[r2SCAN molecular dynamics] initially bare Si(100), with buckled dimers (p(2×2)), then modified (added HBr: 0.8 per nm²), recoil ejection of SiH from the surface, kick along the outward normal to the group SiH as a whole, which has 3 Si-Si bonds to the surface and whose Si lies 2.02 Å below the highest atom, 1.18 nm² cell at 0 K, one trajectory after a recoil of 8.174 eV: spin magnetic moment within the atom-centered spheres of the SiH at 7.47 fs into the trajectory = 0.00 μ_B, spin magnetic moment within the atom-centered spheres of the SiH at 15.62 fs into the trajectory = 0.00 μ_B, spin magnetic moment within the atom-centered spheres of the SiH at 26.1 fs into the trajectory = 0.00 μ_B, spin magnetic moment within the atom-centered spheres of the SiH at 39.28 fs into the trajectory = 0.29 μ_B, spin magnetic moment within the atom-centered spheres of the SiH at 56.06 fs into the trajectory = 0.24 μ_B, spin magnetic moment within the atom-centered spheres of the SiH at 76.09 fs into the trajectory = 0.24 μ_B